compound  symmetry  method  result
ordered Cs0.5Rb0.5CuF4  I-4  DFT (r2SCAN)  electron DOS mass m_de 3.5 m_e; conduction-band effective DOS at 300 K 1.6e+20 cm⁻³; ΔE to next CB 0.01 eV; valence-band hole effective mass 35 m_e; valence-band density-of-states effective mass 37 m_e; effective density of states for holes at T = 300 K 5.6e+21 cm⁻³
K2ThI2Br4  I4/mmm  r2SCAN+rVV10  electron DOS mass m_de 4.5 m_e; conduction-band effective DOS at 300 K 2.4e+20 cm⁻³; ΔE to next CB 0.13 eV; valence-band hole effective mass 1.4 m_e; valence-band density-of-states effective mass 3.9 m_e; effective density of states for holes at T = 300 K 1.9e+20 cm⁻³
Sm5Ir2O12  C2/m  DFT (r2SCAN)  electron DOS mass m_de 20 m_e; conduction-band effective DOS at 300 K 2.2e+21 cm⁻³; energy of the next same-spin conduction band above the lowest conduction band 0.00 eV; valence-band hole effective mass 4.9 m_e; valence-band density-of-states effective mass 4.4 m_e; effective density of states for holes at T = 300 K 2.3e+20 cm⁻³
NaBaP  P-62m  r2SCAN+rVV10  electron DOS mass m_de 0.47 m_e; conduction-band effective DOS at 300 K 8.2e+18 cm⁻³; ΔE to next CB 0.48 eV; valence-band hole effective mass 0.44 m_e; valence-band density-of-states effective mass 0.54 m_e; effective density of states for holes at T = 300 K 1e+19 cm⁻³
K2Na3InO4  Pnnm  DFT (r2SCAN)  electron DOS mass m_de 0.39 m_e; conduction-band effective DOS at 300 K 6.2e+18 cm⁻³; ΔE to next CB 1.69 eV; valence-band hole effective mass 6.8 m_e; valence-band density-of-states effective mass 11 m_e; effective density of states for holes at T = 300 K 9.5e+20 cm⁻³
LaAs5  P21/m  DFT (r2SCAN)  electron DOS mass m_de 0.69 m_e; conduction-band effective DOS at 300 K 1.4e+19 cm⁻³; ΔE to next CB 0.24 eV; valence-band hole effective mass 0.66 m_e; valence-band density-of-states effective mass 0.77 m_e; effective density of states for holes at T = 300 K 1.7e+19 cm⁻³
Li2AgYBr6  C2  r2SCAN+rVV10  electron DOS mass m_de 5.3 m_e; conduction-band effective DOS at 300 K 3e+20 cm⁻³; ΔE to next CB 0.02 eV; valence-band hole effective mass 3.8 m_e; valence-band density-of-states effective mass 4.7 m_e; effective density of states for holes at T = 300 K 2.5e+20 cm⁻³
Tl4Mg3MnF12  Im-3m  r2SCAN+U  electron DOS mass m_de 0.30 m_e; conduction-band effective DOS at 300 K 4.1e+18 cm⁻³; energy of the next same-spin conduction band above the lowest conduction band 0.38 eV; energy of the opposite-spin conduction band minimum above the CBM 0.19 eV; valence-band density-of-states effective mass 26 m_e; effective density of states for holes at T = 300 K 3.3e+21 cm⁻³
C4H4CoN2O6V2  C2/c  r2SCAN+rVV10  electron DOS mass m_de 7.3 m_e; conduction-band effective DOS at 300 K 4.9e+20 cm⁻³; energy of the next same-spin conduction band above the lowest conduction band 0.21 eV; valence-band hole effective mass 7.4 m_e; valence-band density-of-states effective mass 7.2 m_e; effective density of states for holes at T = 300 K 4.8e+20 cm⁻³
La(SeO3)2  P21/c  DFT (r2SCAN)  electron DOS mass m_de 11 m_e; conduction-band effective DOS at 300 K 8.8e+20 cm⁻³; energy of the next same-spin conduction band above the lowest conduction band 0.00 eV; valence-band hole effective mass 6.2 m_e; valence-band density-of-states effective mass 7.2 m_e; effective density of states for holes at T = 300 K 4.8e+20 cm⁻³
Cu2MnSnSe3S  Cm  DFT (r2SCAN)  electron DOS mass m_de 0.12 m_e; conduction-band effective DOS at 300 K 1.1e+18 cm⁻³; energy of the next same-spin conduction band above the lowest conduction band 1.18 eV; valence-band hole effective mass 1.1 m_e; valence-band density-of-states effective mass 1.7 m_e; effective density of states for holes at T = 300 K 5.6e+19 cm⁻³
ordered K0.5Na0.5Br  R-3m  r2SCAN+rVV10  electron DOS mass m_de 0.36 m_e; conduction-band effective DOS at 300 K 5.3e+18 cm⁻³; ΔE to next CB 1.84 eV; valence-band hole effective mass 3.1 m_e; valence-band density-of-states effective mass 5.2 m_e; effective density of states for holes at T = 300 K 3e+20 cm⁻³
PaO2F  P3m1  DFT (r2SCAN)  electron DOS mass m_de 36 m_e; conduction-band effective DOS at 300 K 5.5e+21 cm⁻³; ΔE to next CB 0.00 eV; valence-band hole effective mass 1.4 m_e; valence-band density-of-states effective mass 2.0 m_e; effective density of states for holes at T = 300 K 7e+19 cm⁻³
KGe3AsP2  Pmc21  r2SCAN+rVV10  electron DOS mass m_de 0.50 m_e; conduction-band effective DOS at 300 K 8.7e+18 cm⁻³; ΔE to next CB 0.67 eV; valence-band hole effective mass 0.79 m_e; valence-band density-of-states effective mass 1.4 m_e; effective density of states for holes at T = 300 K 4.2e+19 cm⁻³
Ag5PSe4Br2  Amm2  r2SCAN+rVV10  electron DOS mass m_de 0.19 m_e; conduction-band effective DOS at 300 K 2.1e+18 cm⁻³; ΔE to next CB 1.28 eV; valence-band hole effective mass 1.2 m_e; valence-band density-of-states effective mass 4.2 m_e; effective density of states for holes at T = 300 K 2.1e+20 cm⁻³
Ag2ZnNiF6  P-1  r2SCAN+U  electron DOS mass m_de 0.45 m_e; conduction-band effective DOS at 300 K 7.6e+18 cm⁻³; energy of the next same-spin conduction band above the lowest conduction band 1.96 eV; valence-band hole effective mass 9.5 m_e; valence-band density-of-states effective mass 17 m_e; effective density of states for holes at T = 300 K 1.8e+21 cm⁻³
Sr5Bi3H  I4/mcm  r2SCAN+rVV10  electron DOS mass m_de 1.4 m_e; conduction-band effective DOS at 300 K 4.1e+19 cm⁻³; ΔE to next CB 0.36 eV; valence-band hole effective mass 0.68 m_e; valence-band density-of-states effective mass 2.3 m_e; effective density of states for holes at T = 300 K 8.7e+19 cm⁻³
potassium chromite (KCrO2)  P63/mmc  r2SCAN+U  electron DOS mass m_de 5.7 m_e; conduction-band effective DOS at 300 K 3.4e+20 cm⁻³; energy of the next same-spin conduction band above the lowest conduction band 0.00 eV; valence-band hole effective mass 5.4 m_e; valence-band density-of-states effective mass 10 m_e; effective density of states for holes at T = 300 K 8.2e+20 cm⁻³
C14H20O8  C2  r2SCAN+rVV10  electron DOS mass m_de 14 m_e; conduction-band effective DOS at 300 K 1.3e+21 cm⁻³; ΔE to next CB 0.10 eV; valence-band hole effective mass 8.1 m_e; valence-band density-of-states effective mass 11 m_e; effective density of states for holes at T = 300 K 8.6e+20 cm⁻³
K4Sm3NpS8  R-3m  r2SCAN+rVV10  electron DOS mass m_de 0.59 m_e; conduction-band effective DOS at 300 K 1.1e+19 cm⁻³; energy of the next same-spin conduction band above the lowest conduction band 0.01 eV; energy of the opposite-spin conduction band minimum above the CBM 0.12 eV; valence-band hole effective mass 2.2 m_e; valence-band density-of-states effective mass 2.7 m_e
KNiRuCl6  P312  r2SCAN+U+rVV10  electron DOS mass m_de 14 m_e; conduction-band effective DOS at 300 K 1.3e+21 cm⁻³; energy of the next same-spin conduction band above the lowest conduction band 1.32 eV; valence-band hole effective mass 12 m_e; valence-band density-of-states effective mass 9.2 m_e; effective density of states for holes at T = 300 K 7e+20 cm⁻³
Ba2PdPuO6  Fm-3m  DFT (r2SCAN)  electron DOS mass m_de 3.0 m_e; conduction-band effective DOS at 300 K 1.3e+20 cm⁻³; energy of the next same-spin conduction band above the lowest conduction band 0.64 eV; valence-band hole effective mass 0.66 m_e; valence-band density-of-states effective mass 1.3 m_e; effective density of states for holes at T = 300 K 3.6e+19 cm⁻³
Cu2B2SeS3  C2  DFT (r2SCAN)  electron DOS mass m_de 0.47 m_e; conduction-band effective DOS at 300 K 8e+18 cm⁻³; ΔE to next CB 1.13 eV; valence-band hole effective mass 0.67 m_e; valence-band density-of-states effective mass 0.84 m_e; effective density of states for holes at T = 300 K 1.9e+19 cm⁻³
HgCrSeO6  C2  DFT (r2SCAN)  electron DOS mass m_de 4.7 m_e; conduction-band effective DOS at 300 K 2.5e+20 cm⁻³; energy of the next same-spin conduction band above the lowest conduction band 0.09 eV; valence-band hole effective mass 6.9 m_e; valence-band density-of-states effective mass 5.2 m_e; effective density of states for holes at T = 300 K 3e+20 cm⁻³